Simulation summary

compound & case & functional & remark & transition-state energy relative to the separated reactants [eV] & activation barrier from the adsorbed state [eV] & change in transition-state energy due to the inhibitor (inhibited − uninhibited, most favorable site on each) [eV] & reaction energy before product desorption, relative to the separated reactants [eV] \\
\hline
bare Mo(110) & reaction Mo(CO)6 → Mo(CO)5* + CO* at a full inhibitor layer of aniline (bound by aniline → C6H6N* + ½ H2; 2.6 per nm²), 1.54 nm² cell & rev-vdW-DF2//r2SCAN+rVV10 & not checked against measurements & 1.05 & 1.47 & 5.67 & -0.45 \\